First-principles data

[DD-r²SCANH with spin-orbit coupling] CsTaB₂O₆ (Pmn2₁, orthorhombic): DD-r²SCANH Eg(min. direct) − Eg(fundamental) = 0.34 eV